First-principles data

Na3IrF6 (P21/c), iridium-193 Mössbauer spectra | r2SCAN | quadrupole splitting (Ir) -0.31 mm/s | field gradient Vzz (Ir) -1.87 ×10²¹ V/m² | field gradient's asymmetry (Ir) 0.72
double perovskite Ba2YSbO6 (Fm-3m), W on the Sb site | r2SCAN with HSE06 band edges (remark: further charges may be stable) | transition level above valence band (+1/0) 4.09 eV | transition level below conduction band (+1/0) 1.63 eV